Calculated properties

We ran PET-MAD-S 1.6 (machine-learned potential) on Hf3Ti5Si8 (Pm) and found that its G_VRH is 93.33 GPa and its polycrystalline Young's modulus (Hill) is 229.1 GPa.
When VMo2N3 (R32) is calculated with SevenNet-l3i5 (machine-learned potential), the G_VRH is 113.5 GPa, the polycrystalline Young's modulus (Hill) is 304.6 GPa, the elastic stiffness constant C11 is 457.6 GPa, the elastic stiffness constant C12 is 249.6 GPa, the elastic stiffness constant C13 is 208.2 GPa and the elastic stiffness constant C33 is 668.3 GPa.